Calculated properties

At the HISS level, B-type scandium(III) oxide (-0.75% strain applied along the [001] axis) shows a calculated band gap of 6.10 eV. Experimentally, unstrained Sc2O3 (Ia-3) has a band gap of 5.7 eV.
At the HSE06 level, AcGaF6 (space group R-3m) (at 12 GPa) shows a calculated band gap of 9.20 eV.